First-principles data

formula & symmetry & system & theory & remark & result \\
\hline
CoNi3 & R-3m & +1.5% biaxial strain in the (0001) plane & PET-OMat-S (machine-learned potential) & - & strain energy 6.117 meV atom⁻¹; average in-plane normal stress (+ tensile, − compressive) 5.855 GPa \\
GaAlNP & Pmm2 & -1% uniaxial strain along [100] & LDA & doubtful: it includes the strain energy of another functional's geometry & strain energy -1.746 meV atom⁻¹ \\
In4Al2N4AsP & Cm & +1% uniaxial strain along [010] & LDA & - & strain energy 0.709 meV atom⁻¹; stress along the uniaxial loading direction (positive for tension) 1.241 GPa \\
Al2PAs & R3m & +1.2% biaxial strain in the (0001) plane & PBE+D3(BJ) & - & strain energy 3.377 meV atom⁻¹; average in-plane normal stress (+ tensile, − compressive) 2.055 GPa \\
GeSi3 & Fmm2 & -1% biaxial strain in the (100) plane & GFN1-xTB (tight binding) & - & strain energy 1.997 meV atom⁻¹; average in-plane normal stress (+ tensile, − compressive) -1.347 GPa \\
antifluorite Li2S & - & -2% biaxial strain in the (001) plane & AM05 & - & strain energy 3.729 meV atom⁻¹; average in-plane normal stress (+ tensile, − compressive) -1.980 GPa \\
cubic perovskite LaAlO3 & - & +2.25% biaxial strain in the (001) plane, other dimensions held & BLYP+D4 & - & strain energy 14.93 meV atom⁻¹; average in-plane normal stress (+ tensile, − compressive) 9.157 GPa \\
Fe2Mo & P63/mmc & +1% biaxial strain in the (10-10) plane & PET-OMat-S (machine-learned potential) & - & strain energy 2.483 meV atom⁻¹; average in-plane normal stress (+ tensile, − compressive) 3.204 GPa \\
HfNbTi2O8 & Cmm2 & -2% uniaxial strain along [100] & MACE-MPA-0 (machine-learned potential) & - & strain energy 4.415 meV atom⁻¹; stress along the uniaxial loading direction (positive for tension) -6.049 GPa \\
Nb2WMo2 & C2/m & -1.2% uniaxial strain along [010] & PET-MAD-S 1.6 (machine-learned potential) & - & strain energy 1.408 meV atom⁻¹; stress along the uniaxial loading direction (positive for tension) -2.240 GPa \\
Ba2TaSnO6 & P4/mmm & +3.6% biaxial strain in the (001) plane & PBEsol & doubtful & strain energy 34.57 meV atom⁻¹ \\
Al3FeCo2Ni2 & I4mm & +1.6% uniaxial strain along [100] & MACE-MPA-0 (machine-learned potential) & - & strain energy 1.937 meV atom⁻¹; stress along the uniaxial loading direction (positive for tension) 3.320 GPa \\